Simulation summary

formula	symmetry	theory	volume per atom [Å³/atom]
triclinic C4H20Al4Cl2P2O6	P-1, triclinic	HSE06+D3	11.1